Calculated properties

Ge5SSe4 (space group I4/m) | DFT-HSE06 | calculated bandgap 0.0 eV
NbMo3CN3 (space group P3m1), +1.6% biaxial strain in the (0001) plane | AM05 | calculated bandgap 0.0 eV
C6H7NO3 (space group P2_1/m) | HSE03 | calculated bandgap 4.1 eV
Mn2LaBaS5 (space group P4/mmm) | DFT (LDA) | calculated bandgap 0.0 eV
AlIn3NAs3 (space group P3m1) | DFT-HSE06 | calculated bandgap 0.0 eV
C9H6FeO8 (space group P-1), at 1 GPa | DFT (LDA) | calculated bandgap 2.2 eV
LuI3 (space group P6_3/m) | r²SCAN+D4 | calculated bandgap 2.8 eV [expt.: LuI3 (R-3): band gap 4.2 eV]
CaZnSeTe (space group R3m) | evGW0@r²SCAN | calculated bandgap 1.5 eV
ZrSO (space group Pnma) | optB86b-vdW | calculated bandgap 2.0 eV
ZnS (space group P6_3mc) | revPBE0 | calculated bandgap 4.1 eV [expt.: ZnS (phase not stated): band gap 3.8 eV (direct)]
Ni3Pt2CoSi6 (space group P4mm) | TPSS | calculated bandgap 0.0 eV
GaCoIrV (space group F-43m) | AM05 | calculated bandgap 0.0 eV
SnRb2H5F (space group I4mm), uniaxially strained by +0.75% along [100] | DD-r²SCANH | calculated bandgap 4.5 eV
MnBa2O3 (space group P-3m1) | HSE03 | calculated bandgap 2.5 eV
Au3NiZr2 (space group P4mm) | DFT-PBEsol | calculated bandgap 0.0 eV
ZnHg3STe3 (space group R3m), [11-20]–[0001] shear strain: +3.6% | DFT-HSE06 | calculated bandgap 0.5 eV
LaInS2 (space group R-3m) | DFT-HSE06 | calculated bandgap 2.2 eV
IrNi6AgAl8 (space group Cmmm) | optB88-vdW | calculated bandgap 0.0 eV
Lu4AsTe3 (space group Cmmm), at 1.5 GPa | DFT-PBEsol | calculated bandgap 0.0 eV
RuNbLiSi (space group F-43m) | r²SCANh | calculated bandgap 0.9 eV
CaPb2Te3 (space group Immm) | DFT-HSE06 | calculated bandgap 1.6 eV
CoTa3 (space group Cmmm), P = 8 GPa | optB88-vdW | calculated bandgap 0.0 eV
NbHf2S5Te (space group Cm) | DFT (LDA) | calculated bandgap 0.0 eV
Mg4ZnCdO6 (space group C2), +1% uniaxial strain along [010] | DFT-HSE06 | calculated bandgap 3.7 eV